formula & space group & case & theory & remark & result \\
\hline
amorphous indium gallium oxide with an atomic In:Ga ratio of 3:1 & - & H atom (neighbours In at 1.78 Å (which has 5 O), In at 2.36 Å (5 O); nearest O at 2.54 and 2.67 Å) at an O vacancy holding one H (charge -1; as H on metal; the missing O was bonded to 3 In and 1 Ga; nearest metals Ga at 1.3 Å, In at 1.7 Å, In at 2.6 Å, In at 2.6 Å and In at 3.7 Å) & HSE06 on r²SCAN geometries & such values missed their lab check, which had only other elements; a learned potential made the glass; metals trap two of the electrons, and in HSE06 such forms are almost never as stable as charge +1 & quadrupole coupling C_Q of ²H 0.057 MHz; field-gradient asymmetry η 0.08 \\
reaction MoCl₅(gas) + 5/3 NH₃(gas) ⟶ Mo(solid) + 5/6 N₂(gas) + 5 HCl(gas) & - & - & ωB97M(2) with measured sublimation enthalpies & the same calculation in ωB97M-V missed its lab check & reaction enthalpy at 298 K 0.19 eV \\
a shorted capacitor of polar (Pca21) Hf0.5Zr0.5O2 (001) between V-ended VN(111) electrodes & - & 8 cation planes thick, ordered alloy, rock-salt VN strained to fit the film, abrupt single-domain model, polarization counted from cubic fluorite, at the interface that the polarization points away from & r²SCAN+rVV10 & not checked against measurements & distance from the film's outermost cations to the electrode's first plane 2.78 Å; buckling of the electrode's first plane 0.26 Å; Bader charge of the nearer half of the electrode 4.69 e/nm²; mean Bader charge of the film's outermost O -1.34 e; greatest height of the film's O beyond its outermost cations 1.76 Å \\
IrAl & Pm-3m & free-standing 1.95 nm thick (100) film, 13 atomic layers, both faces Al-terminated, 300 K, current along [011] & PBEsol on rescaled r²SCAN geometries & not checked against measurements; the relaxation wasn't fully converged & ballistic conductance per width (Fermi level shifted by -0.2 eV) 9.01 G₀/nm; ballistic conductance per width (Fermi level shifted by -0.1 eV) 9.37 G₀/nm; ballistic conductance per width (Fermi level shifted by +0.1 eV) 11.6 G₀/nm; ballistic conductance per width (Fermi level shifted by +0.2 eV) 13.8 G₀/nm \\
non-crystalline InGaZnO₄ formed by cooling at 270 kelvin per picosecond & - & O atom (bonded to 1 In, 1 Ga and 1 Zn; to 1 In, 1 Ga and 2 Zn without the defect; 2.84 Å from the defect) at an O vacancy (charge +2; the missing O was bonded to 1 Ga and 2 Zn; nearest metals Ga at 2.0 Å, Ga at 3.0 Å, Zn at 3.0 Å, Zn at 3.0 Å and Ga at 3.1 Å) & DFT (r2SCAN) & not checked against measurements; a learned potential made the glass; includes a lasting rearrangement of the glass; without the cell's charged background, about 0.2 eV higher per unit of positive charge; with the core hole its sign may differ & initial-state O 1s binding-energy shift (relative to its element's mean in the defect-free film) -0.16 eV; initial-state O 1s binding-energy shift (relative to the same atom without the defect) -0.15 eV \\
pristine Cu(111) & - & C atom (in C3H7Cl2Si; bonded to 2 H and 2 C) of reacted Si(nPr)Cl3 (split into C3H7Cl2Si (on Cu) and Cl (on Cu)), adsorbed at a surface density of 1.14 × 10¹⁴ per cm² & PBEsol ΔSCF on r²SCAN+rVV10 geometries & its lab check passed, but had no case like this; other products may be lower & core-level C 1s binding energy (from the Fermi level, calibrated to one measured line) 284.31 eV \\
antipolar orthorhombic Pbca HfO₂ with an aluminum cation fraction of 6.25% and a compensating oxygen-vacancy concentration of 1.56% of O sites & - & epitaxially strained to the (001) plane of the polar phase at +3% biaxial strain, in its own lowest-energy orientation, single Hf₃₀Al₂O₆₃ SQS & DFT (LDA) & not checked against measurements & shortest edge of the pseudocubic cell 4.816 Å; middle edge of the pseudocubic cell 5.107 Å; longest edge of the pseudocubic cell 5.322 Å \\
gaseous CF2ClCF2 & - & - & ωB97M-V//ωB97X-D3(BJ) & not checked against measurements & adiabatic ionization energy 8.85 eV \\
lithium and gallium co-doped ZnO, rocksalt phase, at 8.33% and 8.33% of the cation sites, respectively & - & stress-free, Zn₄₀Li₄Ga₄O₄₈ SQS supercell, one configuration & DFT (PBEsol) & not checked against measurements & lattice constant a 4.247 Å \\
amorphous In-Ga-Zn oxide (In:Ga:Zn = 5:1:3) & - & 40 In atoms, defect-free, quenched sample 1 & LAK on r²SCAN geometries & such values missed their lab check, which had only other elements; a learned potential made the glass & mean size of the quadrupole coupling C_Q of ¹¹⁵In (over all) 176 MHz; mean size of the quadrupole coupling C_Q of ¹¹⁵In (over the 13 bonded to 5 O) 215 MHz; mean size of the quadrupole coupling C_Q of ¹¹⁵In (over the 27 bonded to 6 O) 158 MHz \\
elementary step CH₃CHCH* → CH₂CHCH* + H* at the Al/Co-terminated (110) surface of CoAl & - & - & r²SCAN+rVV10//rev-vdW-DF2 & not checked against measurements; the slab's lower magnetic state isn't used & reaction energy (each species adsorbed separately) -0.17 eV \\
NF₃ on a (2×2)-O overlayer at fcc hollows on Ir(111), θ_O = 1/4 ML & - & molecular adsorption, coverage 0.98 nm⁻² & r²SCAN+rVV10 & at best metastable, as a reacted form is lower in r2SCAN+rVV10 & deformation energy of the surface 0.17 eV; deformation energy of the adsorbate 0.00 eV; interaction energy of the deformed adsorbate and surface -0.82 eV; nonlocal dispersion term of the adsorption energy -0.33 eV; zero-point energy change on adsorption 0.02 eV; highest harmonic wavenumber of the adsorbate 811 cm-1 \\
Pd2Al3 & P-3m1 & Pd on Al's site, site of multiplicity 2 and symmetry 3m. & RPBE + dilute-defect thermodynamics & not checked against measurements & effective (Arrhenius) formation energy at 300 °C (stoichiometric crystal) 2.15 eV; effective (Arrhenius) formation energy at 300 °C (0.2 at.% excess Al) 2.65 eV; effective (Arrhenius) formation energy at 300 °C (0.2 at.% excess Pd) 1.32 eV \\
β-Si₃N₄ & - & Ge-on-N substitution, charge -1, on the N site with 3 Si at 1.73 to 1.74 Å, atom: Ge with 3 Si at 2.16 to 2.21 Å, part of the defect & PBEsol ΔSCF on r²SCAN geometries & such values missed their lab check & core-level Ge 2p binding-energy shift (relative to Ge on Si's site at charge 0) -4.08 eV \\
bare W(110) surface & - & reaction Hf(NO3)4 → HfN4O12* (with its ring open) at a full inhibitor layer of (dimethylamino)trimethylsilane (bound by SiMe3(NMe2) → SiC5H14N* + ½ H2; 2.0 per nm²), A = 1.48 nm², P = 10 Pa & transition-state theory on rev-vdW-DF2//r²SCAN+rVV10 & not checked against measurements; an upper limit; other bonds change too; the adsorbed precursor is ionized, so this holds only at about one per cell; the inhibitors move aside, over an unknown barrier; with estimated vibrations & log10 of the net rate per site in s⁻¹, ignoring competing reactions (150 °C) 4.1; log10 of the net rate per site in s⁻¹, ignoring competing reactions (250 °C) 4.0; log10 of the net rate per site in s⁻¹, ignoring competing reactions (350 °C) 4.0 \\
pristine RuAl(110) & - & surface Ru atom (bonded to 6 Al and 4 Ru, and to F of the adsorbate; 0.1 Å above the adsorbate-free surface's top heavy atom) beside reacted SiMe3F (split into C2H6FSi (on Ru) and CH3 (on Ru)), adsorbed at a surface density of 1.00 × 10¹⁴ per cm² & RPBE ΔSCF on r²SCAN+rVV10 geometries & its lab check passed, but had no case like this; its calibration, in a metal, may not carry over; other products may be lower & core-level Ru 3d5/2 binding energy (from the Fermi level, calibrated to one measured line) 278.74 eV \\